DFT results

## Ni2V4O9 (space group P-3c1, no. 165), (10-14) slab
r²SCAN+rVV10 results
E_vac − E_F: 4.7 eV

## Lu5NiPb3 (space group P6_3/mcm, no. 193), (0001) slab, without spin polarization
r²SCAN+rVV10 results
E_vac − E_F: 3.2 eV

## Ca5Bi3O (space group I4/mcm, no. 140), (100) slab
DFT-r2SCAN results
E_vac − E_F: 2.6 eV

## rock-salt TiN (space group Fm-3m, no. 225), (100) slab
DFT-PBEsol results
E_vac − E_F: 2.9 eV
measured: TiN (Fm-3m): work function = 3.74 eV (approximate value)